Si₄O₅N₂ glass, one Xe atom, at rest in the lowest-energy site of one cell, centered 2.83 Å from the nearest atom of the pristine glass, shortest contact Xe–O 3.00 Å by r²SCAN+rVV10 (remark: a learned potential made the glass) => Bader topological charge of Xe 0.05 e, maximum atomic displacement of the glass 0.20 angstrom, distortion energy of the glass matrix 0.19 eV
a-SiCN:H with 39 at.% H (modeled as Si₃₆N₂₂C₂₈H₅₄), one Xe atom, at rest in the lowest-energy site of one cell, centered 2.96 Å from the nearest atom of the pristine glass, shortest contact Xe–H 3.05 Å by r²SCAN+rVV10 (remark: the glass is a bond-switching model) => Bader topological charge of Xe 0.02 e, maximum atomic displacement of the glass 0.12 angstrom, distortion energy of the glass matrix 0.01 eV